Simulation summary

[HISS + transition-state theory with a kT/h prefactor] a Ge dangling bond (backed by three Ge) near the interface of GeO2 on Ge(001), 1.5 Å into the Ge from interface 2, total charge -1, reaction: Ge-H → bare Ge + H in a nearby bond (remark: one path at one site in one model; the bonds that change differ from those named; the products have a lower arrangement; not checked against measurements): log10 of the zero-point-corrected reverse rate per second (at 125 °C) = 10.3, log10 of the zero-point-corrected reverse rate per second (at 400 °C) = 11.6